Relaxed structures from a DFT study of the reaction O-SnI3* + H2O → O-SnI2(OH)* + HI (co-reactant's ligand exchange; following O-H* + SnI4 → O-SnI3* + HI; the grafted Sn is bonded to two O of the surface; one surface proton has also moved) on hydroxylated wurtzite ZnO(0001), with 5.6 bridging OH per nm²

They can include metastable forms and reference structures, such as a clean host or a free molecule. Learned potentials proposed many of the starting structures, and made any amorphous part.

A slab (H12I2O55SnZn48), relaxed in r2SCAN+rVV10 with the first 54 atoms held:
118
Lattice="11.174 0 0 -5.587 9.677 0 0 0 32.5" pbc="T T F"
H 0.863 1.576 6
H 6.45 1.576 6
H 0.863 4.802 6
H 6.45 4.802 6
H 0.863 8.027 6
H 6.45 8.027 6
O 0.86 1.577 6.964
O 6.447 1.577 6.964
O 3.672 3.197 6.997
O 9.259 3.197 6.997
O 0.86 4.803 6.964
O 6.447 4.803 6.964
O -1.915 6.423 6.997
O 3.672 6.423 6.997
O 0.86 8.028 6.964
O 6.447 8.029 6.964
O -1.915 9.648 6.997
O 3.672 9.648 6.997
Zn 4.475 1.585 7.592
Zn 10.062 1.585 7.592
Zn 1.898 3.19 7.626
Zn 7.486 3.19 7.626
Zn -1.112 4.81 7.592
Zn 4.475 4.81 7.592
Zn -3.688 6.416 7.626
Zn 1.898 6.416 7.626
Zn -1.112 8.036 7.592
Zn 4.475 8.036 7.592
Zn -3.688 9.642 7.626
Zn 1.898 9.642 7.626
O 4.606 1.587 9.586
O 10.193 1.587 9.586
O 1.752 3.179 9.559
O 7.339 3.179 9.559
O -0.981 4.812 9.586
O 4.606 4.812 9.586
O 1.752 6.405 9.559
O 7.339 6.405 9.559
O -0.981 8.038 9.586
O 4.606 8.038 9.586
O -3.836 9.63 9.559
O 1.752 9.63 9.559
Zn 3.638 3.2 10.166
Zn 9.225 3.2 10.166
Zn -1.949 6.425 10.166
Zn 3.638 6.425 10.166
Zn -1.949 9.651 10.166
Zn 3.638 9.651 10.166
Zn 0.864 1.565 10.272
Zn 6.451 1.565 10.272
Zn 0.864 4.791 10.272
Zn 6.451 4.79 10.272
Zn 0.864 8.016 10.272
Zn 6.451 8.016 10.272
O 9.194 0.001 12.142
O 3.605 3.158 12.138
O 9.206 3.237 12.139
O 3.611 6.418 12.12
O -1.964 9.596 12.133
O 0.863 1.557 12.224
O 6.453 1.592 12.224
O 0.898 4.774 12.237
O 6.432 4.831 12.203
O -1.959 6.419 12.16
O 6.432 7.996 12.199
O 0.884 8.055 12.241
Zn 4.546 1.542 12.733
Zn 10.136 1.617 12.742
Zn 4.537 4.794 12.727
Zn 4.541 8.039 12.728
Zn 7.365 3.234 12.845
Zn -0.998 4.825 12.794
Zn -1.009 8.014 12.82
Zn -3.803 9.592 12.838
Zn 7.386 -0.001 12.921
Zn 1.801 3.146 12.921
Zn 1.801 6.419 12.874
Zn 7.376 6.416 12.916
O 4.523 1.441 14.679
O 10.122 1.717 14.697
O 4.456 4.747 14.656
O 4.459 8.068 14.655
O 7.335 3.32 14.803
O -0.908 4.836 14.76
O 1.828 6.42 14.844
O -0.952 7.999 14.791
O -3.825 9.506 14.785
O 7.409 0.131 14.932
O 1.809 3.034 14.936
O 7.357 6.418 14.872
Zn 9.208 3.296 15.337
Zn 9.323 0.046 15.381
Zn 0.769 1.41 15.406
Zn 6.335 1.726 15.397
Zn 3.736 3.1 15.407
Zn 0.923 4.764 15.434
Zn -1.947 6.413 15.438
Zn 3.704 6.408 15.391
Zn -1.972 9.551 15.388
Zn 6.244 4.858 15.535
Zn 0.925 8.092 15.473
Zn 6.25 7.99 15.566
O 10.958 0.061 16.65
O 5.393 3.065 16.681
O 5.315 6.411 16.668
O -2.049 3.666 17.322
O -1.739 6.127 17.352
O 1.011 8.186 17.373
H -1.878 4.703 17.451
H 10.95 0.151 17.608
H 5.208 2.865 17.605
H 5.206 6.39 17.624
H 8.292 3.46 17.759
I 1.536 4.692 18.009
I -2.188 9.62 18.035
Sn -0.374 7.187 18.233
O -0.499 7.052 20.182
H 0.349 7.25 20.593

A slab (H13I3O55SnZn48), relaxed in r2SCAN+rVV10 with the first 54 atoms held:
120
Lattice="11.174 0 0 -5.587 9.677 0 0 0 32.5" pbc="T T F"
H 0.863 1.576 6
H 6.45 1.576 6
H 0.863 4.802 6
H 6.45 4.802 6
H 0.863 8.027 6
H 6.45 8.027 6
O 0.86 1.577 6.964
O 6.447 1.577 6.964
O 3.672 3.197 6.997
O 9.259 3.197 6.997
O 0.86 4.803 6.964
O 6.447 4.803 6.964
O -1.915 6.423 6.997
O 3.672 6.423 6.997
O 0.86 8.028 6.964
O 6.447 8.029 6.964
O -1.915 9.648 6.997
O 3.672 9.648 6.997
Zn 4.475 1.585 7.592
Zn 10.062 1.585 7.592
Zn 1.898 3.19 7.626
Zn 7.486 3.19 7.626
Zn -1.112 4.81 7.592
Zn 4.475 4.81 7.592
Zn -3.688 6.416 7.626
Zn 1.898 6.416 7.626
Zn -1.112 8.036 7.592
Zn 4.475 8.036 7.592
Zn -3.688 9.642 7.626
Zn 1.898 9.642 7.626
O 4.606 1.587 9.586
O 10.193 1.587 9.586
O 1.752 3.179 9.559
O 7.339 3.179 9.559
O -0.981 4.812 9.586
O 4.606 4.812 9.586
O 1.752 6.405 9.559
O 7.339 6.405 9.559
O -0.981 8.038 9.586
O 4.606 8.038 9.586
O -3.836 9.63 9.559
O 1.752 9.63 9.559
Zn 3.638 3.2 10.166
Zn 9.225 3.2 10.166
Zn -1.949 6.425 10.166
Zn 3.638 6.425 10.166
Zn -1.949 9.651 10.166
Zn 3.638 9.651 10.166
Zn 0.864 1.565 10.272
Zn 6.451 1.565 10.272
Zn 0.864 4.791 10.272
Zn 6.451 4.79 10.272
Zn 0.864 8.016 10.272
Zn 6.451 8.016 10.272
O 3.596 3.179 12.136
O 3.629 6.441 12.127
O -1.945 9.597 12.125
O 9.195 -0.001 12.15
O 0.861 1.552 12.222
O 6.44 1.63 12.207
O 9.228 3.212 12.154
O 0.896 4.768 12.239
O 6.446 4.839 12.208
O -1.973 6.407 12.166
O 0.872 8.026 12.227
O 6.429 7.988 12.205
Zn 4.538 1.56 12.719
Zn 4.548 4.805 12.722
Zn 7.347 0.003 12.831
Zn 10.152 1.596 12.793
Zn -1 4.822 12.797
Zn -1.019 8 12.809
Zn 4.553 8.054 12.781
Zn -3.792 9.589 12.814
Zn 1.795 3.135 12.928
Zn 7.383 3.246 12.85
Zn 1.816 6.406 12.859
Zn 7.372 6.423 12.96
O 4.471 4.778 14.649
O 4.501 1.488 14.66
O 4.477 8.135 14.726
O -3.762 9.491 14.739
O 7.255 0.131 14.8
O 10.16 1.633 14.775
O 7.381 3.324 14.812
O -0.903 4.82 14.767
O 1.848 6.407 14.832
O -0.953 7.975 14.782
O 1.795 3.016 14.942
O 7.368 6.425 14.927
Zn 9.143 0.056 15.316
Zn 9.248 3.252 15.344
Zn 6.315 1.762 15.363
Zn 3.721 3.139 15.392
Zn 0.935 4.751 15.409
Zn 3.723 6.436 15.406
Zn 0.913 8.078 15.397
Zn -1.934 9.563 15.352
Zn 0.817 1.343 15.475
Zn -1.931 6.4 15.474
Zn 6.25 4.857 15.57
Zn 6.281 8.034 15.642
O 5.395 3.12 16.647
O 5.302 6.412 16.699
O 0.303 -0.001 16.929
O 8.829 0.187 17.318
O -1.787 3.644 17.314
O 1.236 8.129 17.306
O -1.53 6.15 17.372
H -1.678 4.66 17.484
H 0.959 0.012 17.638
H 5.27 2.943 17.585
H 5.166 6.376 17.65
H 2.584 9.158 17.56
H 4.159 9.646 17.596
I 3.754 0.006 18.023
H 8.815 3.247 17.975
I 1.696 4.692 17.996
Sn -0.112 7.134 18.254
I -0.14 7.135 20.935

A slab (H13I3O55SnZn48), relaxed in r2SCAN+rVV10 with the first 54 atoms held:
120
Lattice="11.174 0 0 -5.587 9.677 0 0 0 32.5" pbc="T T F"
H 0.863 1.576 6
H 6.45 1.576 6
H 0.863 4.802 6
H 6.45 4.802 6
H 0.863 8.027 6
H 6.45 8.027 6
O 0.86 1.577 6.964
O 6.447 1.577 6.964
O 3.672 3.197 6.997
O 9.259 3.197 6.997
O 0.86 4.803 6.964
O 6.447 4.803 6.964
O -1.915 6.423 6.997
O 3.672 6.423 6.997
O 0.86 8.028 6.964
O 6.447 8.029 6.964
O -1.915 9.648 6.997
O 3.672 9.648 6.997
Zn 4.475 1.585 7.592
Zn 10.062 1.585 7.592
Zn 1.898 3.19 7.626
Zn 7.486 3.19 7.626
Zn -1.112 4.81 7.592
Zn 4.475 4.81 7.592
Zn -3.688 6.416 7.626
Zn 1.898 6.416 7.626
Zn -1.112 8.036 7.592
Zn 4.475 8.036 7.592
Zn -3.688 9.642 7.626
Zn 1.898 9.642 7.626
O 4.606 1.587 9.586
O 10.193 1.587 9.586
O 1.752 3.179 9.559
O 7.339 3.179 9.559
O -0.981 4.812 9.586
O 4.606 4.812 9.586
O 1.752 6.405 9.559
O 7.339 6.405 9.559
O -0.981 8.038 9.586
O 4.606 8.038 9.586
O -3.836 9.63 9.559
O 1.752 9.63 9.559
Zn 3.638 3.2 10.166
Zn 9.225 3.2 10.166
Zn -1.949 6.425 10.166
Zn 3.638 6.425 10.166
Zn -1.949 9.651 10.166
Zn 3.638 9.651 10.166
Zn 0.864 1.565 10.272
Zn 6.451 1.565 10.272
Zn 0.864 4.791 10.272
Zn 6.451 4.79 10.272
Zn 0.864 8.016 10.272
Zn 6.451 8.016 10.272
O 9.194 0.005 12.131
O 3.615 3.144 12.143
O 9.188 3.24 12.143
O 3.607 6.425 12.114
O -1.951 9.621 12.149
O 0.862 1.558 12.223
O 6.453 1.596 12.22
O 0.895 4.773 12.24
O 6.441 4.813 12.203
O -1.967 6.424 12.162
O 0.874 8.045 12.238
O 6.442 7.994 12.198
Zn 10.13 1.622 12.724
Zn 4.542 4.795 12.702
Zn 4.545 8.046 12.705
Zn 4.574 1.552 12.803
Zn -1.008 4.824 12.779
Zn -1.017 8.018 12.812
Zn -3.798 9.593 12.828
Zn 7.379 0.001 12.909
Zn 1.81 3.146 12.909
Zn 7.351 3.216 12.901
Zn 1.801 6.419 12.867
Zn 7.364 6.402 12.919
O 4.44 4.791 14.615
O 4.477 8.093 14.628
O 10.128 1.722 14.679
O -0.921 4.844 14.748
O 4.58 1.473 14.764
O -0.977 7.999 14.794
O -3.82 9.515 14.783
O 7.41 0.08 14.883
O 1.807 3.044 14.931
O 7.335 3.301 14.863
O 1.821 6.422 14.85
O 7.331 6.403 14.877
Zn 9.305 0.056 15.339
Zn 9.206 3.294 15.326
Zn 0.768 1.416 15.383
Zn 3.724 3.149 15.413
Zn 0.912 4.766 15.404
Zn -1.973 6.407 15.418
Zn 3.712 6.442 15.354
Zn 0.911 8.088 15.42
Zn -1.964 9.58 15.366
Zn 6.372 1.734 15.622
Zn 6.205 4.861 15.58
Zn 6.249 8.003 15.551
O 10.929 0.118 16.651
O 5.262 3.331 16.69
O 5.281 6.499 16.67
O -1.784 6.109 17.339
O -1.914 3.565 17.368
O 0.898 8.206 17.364
O 6.819 1.06 17.53
H -1.873 4.599 17.462
H 6.742 0.043 17.589
H 10.976 0.119 17.611
H 5.217 3.171 17.637
H 5.175 6.47 17.625
H -1.063 3.292 17.739
H 7.638 1.354 17.941
I 1.418 4.686 18.026
I -2.315 9.578 18.039
Sn -0.503 7.224 18.262
I -0.448 7.119 20.94

A slab (H13I3O55SnZn48), relaxed in r2SCAN+rVV10 with the first 54 atoms held:
120
Lattice="11.174 0 0 -5.587 9.677 0 0 0 32.5" pbc="T T F"
H 0.863 1.576 6
H 6.45 1.576 6
H 0.863 4.802 6
H 6.45 4.802 6
H 0.863 8.027 6
H 6.45 8.027 6
O 0.86 1.577 6.964
O 6.447 1.577 6.964
O 3.672 3.197 6.997
O 9.259 3.197 6.997
O 0.86 4.803 6.964
O 6.447 4.803 6.964
O -1.915 6.423 6.997
O 3.672 6.423 6.997
O 0.86 8.028 6.964
O 6.447 8.029 6.964
O -1.915 9.648 6.997
O 3.672 9.648 6.997
Zn 4.475 1.585 7.592
Zn 10.062 1.585 7.592
Zn 1.898 3.19 7.626
Zn 7.486 3.19 7.626
Zn -1.112 4.81 7.592
Zn 4.475 4.81 7.592
Zn -3.688 6.416 7.626
Zn 1.898 6.416 7.626
Zn -1.112 8.036 7.592
Zn 4.475 8.036 7.592
Zn -3.688 9.642 7.626
Zn 1.898 9.642 7.626
O 4.606 1.587 9.586
O 10.193 1.587 9.586
O 1.752 3.179 9.559
O 7.339 3.179 9.559
O -0.981 4.812 9.586
O 4.606 4.812 9.586
O 1.752 6.405 9.559
O 7.339 6.405 9.559
O -0.981 8.038 9.586
O 4.606 8.038 9.586
O -3.836 9.63 9.559
O 1.752 9.63 9.559
Zn 3.638 3.2 10.166
Zn 9.225 3.2 10.166
Zn -1.949 6.425 10.166
Zn 3.638 6.425 10.166
Zn -1.949 9.651 10.166
Zn 3.638 9.651 10.166
Zn 0.864 1.565 10.272
Zn 6.451 1.565 10.272
Zn 0.864 4.791 10.272
Zn 6.451 4.79 10.272
Zn 0.864 8.016 10.272
Zn 6.451 8.016 10.272
O 9.222 0.005 12.122
O 3.61 3.151 12.144
O 9.187 3.245 12.146
O 3.6 6.428 12.112
O -1.95 9.628 12.149
O 0.866 1.565 12.226
O 6.453 1.586 12.232
O 0.891 4.766 12.243
O 6.433 4.824 12.202
O -1.97 6.421 12.165
O 0.861 8.028 12.229
O 6.457 7.991 12.197
Zn 10.136 1.631 12.733
Zn 4.535 4.802 12.71
Zn 4.56 8.038 12.7
Zn 4.559 1.561 12.8
Zn -1.007 4.829 12.796
Zn -1.028 8.02 12.82
Zn -3.799 9.598 12.834
Zn 1.814 9.64 12.845
Zn 1.81 3.148 12.934
Zn 7.349 3.233 12.876
Zn 1.797 6.411 12.872
Zn 7.367 6.402 12.94
O 4.427 4.801 14.62
O 4.504 8.079 14.616
O 10.113 1.741 14.685
O 4.585 1.506 14.778
O -0.93 4.847 14.768
O 1.81 6.423 14.849
O -0.991 8.02 14.795
O -3.818 9.525 14.783
O 1.885 9.672 14.819
O 7.285 3.297 14.85
O 7.33 6.379 14.899
O 1.811 3.049 14.958
Zn 9.351 0.042 15.342
Zn 6.465 1.598 15.347
Zn 9.177 3.307 15.334
Zn 0.761 1.424 15.404
Zn 0.904 4.764 15.432
Zn 3.702 6.456 15.361
Zn 0.898 8.067 15.445
Zn -1.969 9.6 15.399
Zn 3.738 3.165 15.467
Zn -1.972 6.424 15.45
Zn 6.171 4.843 15.6
Zn 6.265 7.995 15.562
O 10.944 0.09 16.639
O 5.266 6.517 16.689
O 5.101 3.485 16.916
O -2.017 3.629 17.329
O 0.804 8.395 17.349
O 6.686 1.353 17.353
O -1.757 6.16 17.367
H 6.484 0.388 17.54
H -1.91 4.64 17.496
H 10.906 0.192 17.594
H 5.937 1.927 17.619
H 4.71 4.002 17.629
H 5.152 6.585 17.642
H 8.377 3.303 17.793
I 1.503 4.904 18.026
I -2.378 9.641 18.043
Sn -0.471 7.282 18.277
I -0.464 7.237 20.957

A slab (H12I2O55SnZn48), relaxed in r2SCAN+rVV10 with the first 54 atoms held:
118
Lattice="11.174 0 0 -5.587 9.677 0 0 0 32.5" pbc="T T F"
H 0.863 1.576 6
H 6.45 1.576 6
H 0.863 4.802 6
H 6.45 4.802 6
H 0.863 8.027 6
H 6.45 8.027 6
O 0.86 1.577 6.964
O 6.447 1.577 6.964
O 3.672 3.197 6.997
O 9.259 3.197 6.997
O 0.86 4.803 6.964
O 6.447 4.803 6.964
O -1.915 6.423 6.997
O 3.672 6.423 6.997
O 0.86 8.028 6.964
O 6.447 8.029 6.964
O -1.915 9.648 6.997
O 3.672 9.648 6.997
Zn 4.475 1.585 7.592
Zn 10.062 1.585 7.592
Zn 1.898 3.19 7.626
Zn 7.486 3.19 7.626
Zn -1.112 4.81 7.592
Zn 4.475 4.81 7.592
Zn -3.688 6.416 7.626
Zn 1.898 6.416 7.626
Zn -1.112 8.036 7.592
Zn 4.475 8.036 7.592
Zn -3.688 9.642 7.626
Zn 1.898 9.642 7.626
O 4.606 1.587 9.586
O 10.193 1.587 9.586
O 1.752 3.179 9.559
O 7.339 3.179 9.559
O -0.981 4.812 9.586
O 4.606 4.812 9.586
O 1.752 6.405 9.559
O 7.339 6.405 9.559
O -0.981 8.038 9.586
O 4.606 8.038 9.586
O -3.836 9.63 9.559
O 1.752 9.63 9.559
Zn 3.638 3.2 10.166
Zn 9.225 3.2 10.166
Zn -1.949 6.425 10.166
Zn 3.638 6.425 10.166
Zn -1.949 9.651 10.166
Zn 3.638 9.651 10.166
Zn 0.864 1.565 10.272
Zn 6.451 1.565 10.272
Zn 0.864 4.791 10.272
Zn 6.451 4.79 10.272
Zn 0.864 8.016 10.272
Zn 6.451 8.016 10.272
O 9.209 3.207 12.11
O 3.649 6.398 12.118
O -1.976 6.479 12.144
O 3.596 9.646 12.144
O 0.872 1.535 12.216
O 6.416 1.559 12.233
O 3.616 3.175 12.196
O 0.856 4.764 12.21
O 6.416 4.859 12.197
O 6.441 8.001 12.208
O 0.925 8.051 12.228
O -1.924 9.642 12.174
Zn 10.137 1.579 12.711
Zn 7.342 3.226 12.741
Zn -1.053 4.846 12.695
Zn 4.555 4.815 12.846
Zn 1.825 6.388 12.811
Zn -0.96 8.032 12.796
Zn 4.55 8.022 12.766
Zn -3.779 9.581 12.849
Zn 4.552 1.576 12.869
Zn 1.765 3.152 12.879
Zn 7.39 0.001 12.959
Zn 7.373 6.417 12.953
O 7.336 3.329 14.646
O -1.094 4.888 14.635
O 10.112 1.66 14.653
O 1.845 6.267 14.734
O 4.499 8.053 14.691
O 4.498 4.773 14.801
O -0.773 8.035 14.77
O -3.751 9.528 14.804
O 4.534 1.568 14.921
O 1.661 3.07 14.901
O 7.425 6.423 14.91
O 7.399 0.121 14.992
Zn 9.179 3.261 15.179
Zn 0.725 4.768 15.332
Zn 9.33 0.012 15.428
Zn 0.748 1.384 15.374
Zn 3.553 3.212 15.351
Zn -1.864 6.509 15.407
Zn 1.091 7.983 15.443
Zn -1.894 9.541 15.409
Zn 6.437 1.814 15.492
Zn 6.332 4.842 15.641
Zn 3.673 6.489 15.582
Zn 6.306 7.988 15.622
O 10.99 0.081 16.663
O 5.424 6.447 16.737
O 6.462 3.205 16.991
O 2.259 7.523 17.038
O -0.024 5.258 17.103
O 9.208 3.375 17.214
H 8.267 3.498 17.468
H -1.393 4.144 17.453
H 10.962 0.193 17.617
H 5.856 3.173 17.739
H 5.39 6.48 17.697
I -2.163 8.245 17.75
Sn 1.401 6.116 18.07
I 3.099 3.843 18.176
O 1.133 6.522 19.964
H 1.324 7.451 20.136
